compound; system; theory; remark; ¹⁷O A_iso [MHz]; ¹⁷O anisotropic hfi parameter (A∥ − a)/2 [MHz]; nuclear quadrupole coupling constant of ¹⁷O [MHz]; asymmetry of the EFG tensor; Voronoi spin population of the atom [electrons]; s-projected spin magnetization within the atom's PAW sphere [electrons]
sapphire (alumina); vacancy–Ga complex (VO–GaAl), charge +1, spin 1/2, about C1 symmetry, nucleus: O with 3 Al at 1.83 to 1.98 Å and 1 Ga at 2.05 Å, 2.05 Å from the atom with the most spin; hybrid DFT (HSE06); this charge is never the stable one; -36.0; -8.07; 2.90; 0.77; 0.049; 0.004